amorphous InGaZnO4 (a-InGaZnO4), Ga atom (bonded to 5 O at 1.86 to 2.00 Å), pristine, quenched model 7 / LAK on r²SCAN geometries (remark: such values missed their lab check; a learned potential made the glass) / ⁷¹Ga quadrupole coupling constant (C_Q): 14.5 MHz
I41/amd TiO2 (anatase) as a freestanding (110) slab 4 cation layers thick, clean surface / r²SCAN on r²SCAN+rVV10 geometries (remark: not checked against measurements) / surface energy per unit area (mean of both faces): 1.17 J/m² / abs(E_vac(top face) − E_vac(bottom face)): 0.00 eV